1. reaction Ir(acac)3* → Ir(acac)2* + acac* on Ir(111) precovered with 3.7 NH per nm², 1.61 nm² cell, acac: acetylacetonate: harmonic transition-state theory on rev-vdW-DF2 (remark: this method missed its lab check on clean surfaces' barriers; the search may have missed a lower arrangement of the layer; may be too fast, as any rise to the separated fragments isn't counted) 200 °C forward rate constant, log10(k/s⁻¹) -5.2, 300 °C forward rate constant, log10(k/s⁻¹) -2.6, 400 °C forward rate constant, log10(k/s⁻¹) -0.7, log₁₀ of the reaction probability per gas-surface collision at 300 °C, without blocking by the layer -11.9
2. isolated neutral Na–Au atom pair, lowest electronic state found, head-on collision, by centre-of-mass energy: scalar-relativistic LDA (remark: not checked against measurements) closest-approach distance at 1000 eV 0.543 Å, closest-approach distance at 3000 eV 0.3733 Å
3. titanium incorporated at one Si lattice site 4.4 Å beneath the Si-terminated (112) surface of WSi2 (tetragonal): RPBE on rescaled rev-vdW-DF2 geometries (remark: the same calculation in rev-vdW-DF2 missed its lab check on pure metals) Ti_Si defect formation energy with chemical potentials from solid Ti and solid Si 0.61 eV
4. wurtzite GaN in P63mc, Hf on Ga's site, charge +1: DFT (PBEsol) (remark: from a small supercell, whose images affect the defect strongly) smallest eigenvalue of the on-site force-constant matrix of Hf 26.6 eV/Å², intermediate principal value of the onsite force-constant tensor Φii of the hafnium atom 30.8 eV/Å², maximum principal value of the onsite force-constant tensor Φii of the hafnium atom 30.8 eV/Å²